At the HSE06 level, KAgAsCl6 [C2] (remark: doubtful: the average over energy may be far from the value at the Fermi level itself, and can even change the other way) shows a density of states within about 0.2 eV of the Fermi level of 0.539 states/eV per atom.

At the LDA (VWN) level, Ru<sub>2</sub>Al<sub>3</sub> [I4/mmm, No. 139] (shear strain of +3.38% between the [100] and [001] directions) shows a density of states within about 0.2 eV of the Fermi level of 0.284 states/eV per atom.

According to r2SCAN, VMnGa [I4mm, No. 107] has a density of states within about 0.2 eV of the Fermi level of 0.971 states/eV per atom and a mean Fermi velocity of 2.359 10⁵ m/s.

According to HSE06, Al<sub>2</sub>W<sub>5</sub> [R-3m, No. 166] has a density of states within about 0.2 eV of the Fermi level of 0.472 states/eV per atom.

According to WC, WNbMoAl [P4mm] has a density of states within about 0.2 eV of the Fermi level of 0.891 states/eV per atom.

At the r2SCAN level, Ni2Si [P-62m] shows a density of states within about 0.2 eV of the Fermi level of 0.369 states/eV per atom.

At the PBEsol level, NbPtAl<sub>2</sub> [P4/mmm, No. 123] (uniaxially strained by -0.75% along [001]) shows a density of states within about 0.2 eV of the Fermi level of 0.440 states/eV per atom, a mean Fermi velocity of 4.433 10⁵ m/s, an energy relative to the unstrained cell of 0.123 meV/atom and a uniaxial stress, positive in tension of -0.428 GPa.

At the r2SCAN level, In<sub>2</sub>Al [C2/m, No. 12] shows a density of states within about 0.2 eV of the Fermi level of 0.420 states/eV per atom.

According to LDA, ordered PtS<sub>1.5</sub>Te<sub>0.5</sub> [P3m1, No. 156] (biaxially strained by -1.5% in the (0001) plane) has a density of states within about 0.2 eV of the Fermi level of 0.220 states/eV per atom.

According to HSE06, VTiRh6 [P4/mmm] has a density of states within about 0.2 eV of the Fermi level of 0.406 states/eV per atom.

At the PBEsol level, scandium monosilicide [Pnma, No. 62] shows a density of states within about 0.2 eV of the Fermi level of 0.496 states/eV per atom, a shear modulus (Hill average) of 79.42 GPa, a Young's modulus (Hill average) of 191.6 GPa, a Poisson's ratio (Hill average) of 0.206, a longitudinal speed of sound in a polycrystal of 7.901 km/s and a transverse speed of sound in a polycrystal of 4.807 km/s.

At the HSE06 level, PtCu<sub>2</sub>Al<sub>4</sub> [Cmmm, No. 65] shows a density of states within about 0.2 eV of the Fermi level of 0.150 states/eV per atom.

At the PBEsol level, YZr<sub>2</sub> [R-3m, No. 166] shows a density of states within about 0.2 eV of the Fermi level of 1.359 states/eV per atom, a mean Fermi velocity of 2.769 10⁵ m/s, a Drude plasma energy (mean over directions) of 3.867 eV, a Drude plasma energy (in the basal plane) of 3.890 eV, a resistivity times mean free path, ρλ (mean over directions) of 10.80 10⁻¹⁶ Ω m² and a resistivity times mean free path, ρλ (in the basal plane) of 10.76 10⁻¹⁶ Ω m².

At the PBEsol level, BaSrCuAg [F-43m] shows a density of states within about 0.2 eV of the Fermi level of 0.759 states/eV per atom, a mean Fermi velocity of 4.815 10⁵ m/s, a shear modulus (Hill average) of 15.25 GPa, a Young's modulus (Hill average) of 39.24 GPa, an elastic constant C11 of 49.94 GPa and an elastic constant C12 of 20.94 GPa.

According to r2SCAN, DyFe2O6 [P-31m] has a density of states within about 0.2 eV of the Fermi level of 0.364 states/eV per atom and a largest spin moment on one atom of 4.817 μB.

According to LDA (VWN), Ba<sub>2</sub>Pt [R-3m, No. 166] has a density of states within about 0.2 eV of the Fermi level of 0.546 states/eV per atom and a mean Fermi velocity of 4.367 10⁵ m/s.

According to PBEsol, VWIrPt [Pmmm] (on the lattice of VWIrNi) has a density of states within about 0.2 eV of the Fermi level of 0.486 states/eV per atom, a mean Fermi velocity of 6.241 10⁵ m/s, a Drude plasma energy (mean over directions) of 6.747 eV and a resistivity times mean free path, ρλ (mean over directions) of 7.820 10⁻¹⁶ Ω m².

According to HSEsol, HfNbC2 [R-3m] (+2% biaxial strain in the (11-20) plane) (remark: doubtful: the average over energy may be far from the value at the Fermi level itself, and can even change the other way) has a density of states within about 0.2 eV of the Fermi level of 0.281 states/eV per atom.

According to HSE06, Nb<sub>3</sub>Mo<sub>3</sub>RuCu [Pmm2, No. 25] has a density of states within about 0.2 eV of the Fermi level of 0.585 states/eV per atom.

At the HSE06 level, D03 triiron aluminide (+3.6% biaxial strain in (111), no Poisson relaxation) shows a density of states within about 0.2 eV of the Fermi level of 0.350 states/eV per atom, a spin polarisation near the Fermi level of -30.61 %, a largest spin moment on one atom of 3.059 μB, an energy relative to the unstrained cell of 14.59 meV/atom and a mean in-plane stress, positive in tension of 6.889 GPa. As measured, unstrained Fe3Al (ordered bcc, Fm-3m) has an ordered moment of 2.14 μB (for Fe, Fe site with eight Fe neighbours).

At the revTPSS level, V2TaSn [Cmcm] (-2.25% biaxial strain in the (001) plane, other dimensions held) shows a density of states within about 0.2 eV of the Fermi level of 0.839 states/eV per atom.

At the vdW-DF-cx level, PtRhCuAl<sub>3</sub> [Pmm2, No. 25] shows a density of states within about 0.2 eV of the Fermi level of 0.453 states/eV per atom.

According to PBEsol, TaMoAsP [Imm2] has a density of states within about 0.2 eV of the Fermi level of 0.380 states/eV per atom, a mean Fermi velocity of 4.838 10⁵ m/s, a shear modulus (Hill average) of 115.6 GPa, a Young's modulus (Hill average) of 293.5 GPa, a Drude plasma energy (mean over directions) of 4.122 eV and a resistivity times mean free path, ρλ (mean over directions) of 15.68 10⁻¹⁶ Ω m².

According to MS0, Ta<sub>3</sub>Nb<sub>2</sub>Ag [P4/mmm, No. 123] has a density of states within about 0.2 eV of the Fermi level of 0.883 states/eV per atom.

At the HSE06 level, CoNiIr<sub>4</sub> [P4/mmm, No. 123] shows a density of states within about 0.2 eV of the Fermi level of 0.499 states/eV per atom, a spin polarisation near the Fermi level of -6.29 % and a largest spin moment on one atom of 2.366 μB.

According to WC, NbRu<sub>3</sub>Al<sub>2</sub> [Cmmm, No. 65] has a density of states within about 0.2 eV of the Fermi level of 0.359 states/eV per atom.

According to HSE06, Si<sub>3</sub>C [C2/m, No. 12] (biaxially strained by +1.5% in the (001) plane) has a density of states within about 0.2 eV of the Fermi level of 0.118 states/eV per atom, an energy relative to the unstrained cell of 4.447 meV/atom and a mean in-plane stress, positive in tension of 3.180 GPa.

At the r2SCAN level, BaRh<sub>2</sub>Sn<sub>2</sub> [I4/mmm, No. 139] shows a density of states within about 0.2 eV of the Fermi level of 0.399 states/eV per atom.

According to rev-vdW-DF2, Ti<sub>3</sub>TaGe<sub>2</sub> [P-3m1, No. 164] has a density of states within about 0.2 eV of the Fermi level of 0.631 states/eV per atom.

At the rSCAN level, CaAlSi [P4/nmm, No. 129] shows a density of states within about 0.2 eV of the Fermi level of 0.594 states/eV per atom.

According to LDA, NbPt<sub>3</sub> [P4/mmm, No. 123] has a density of states within about 0.2 eV of the Fermi level of 0.780 states/eV per atom and a mean Fermi velocity of 5.553 10⁵ m/s.

At the WC level, orthorhombic nickel germanide [Pnma, No. 62] (biaxially strained by -2% in the (001) plane) shows a density of states within about 0.2 eV of the Fermi level of 0.360 states/eV per atom and a mean in-plane stress, positive in tension of -4.519 GPa.